Computed values

formula & space group & case & method & remark & result \\
\hline
BaPr$_{2}$MnS$_{5}$(001) slab & No. 140 & top layer a half layer of BaMn, then 2 S, from the bulk band edges & r2SCAN & 4f levels left out & electron affinity 2.17 eV \\
NbPd$_{2}$ & No. 71 & dilute limit of Se doping & r2SCAN & it replaces Pd; with a chemical potential of -0.63 eV for the replaced atom & solution energy relative to the elemental solute 0.07 eV \\